Simulation summary

non-crystalline Ga-Zn oxide of metal composition Ga:Zn = 1:5, O atom (bonded to 1 Ga and 2 Zn; 3.18 Å from the defect) at an O vacancy holding one H (charge -1; as H on metal; the missing O was bonded to 1 Ga and 3 Zn; nearest metals Zn at 1.4 Å, Zn at 1.9 Å, Zn at 2.0 Å, Ga at 2.3 Å and Zn at 3.3 Å)
functional: LAK on r2SCAN geometries
remark: such values missed their lab check; a learned potential made the glass; it may ionize in a larger cell; metals trap two of the electrons, and in HSE06 such forms are almost never as stable as charge +1
¹⁷O C_Q: 5.24 MHz

dissociation of cyclic CH(SiCl2)CHCHCHCH* into (Cp)* + SiCl2* on Co/Si-terminated CoSi2(110)
functional: harmonic transition-state theory on r2SCAN+rVV10//rev-vdW-DF2
remark: the same calculation in rev-vdW-DF2 missed its lab check on barriers; the saddle has no imaginary mode on a rigid slab
lg(k_fwd/s⁻¹) at 200 °C: 3.6
lg(k_fwd/s⁻¹) at 300 °C: 5.1
lg(k_fwd/s⁻¹) at 400 °C: 6.2
log10(k_rev/s⁻¹) at 300 °C, per site at unit coverages: 7.7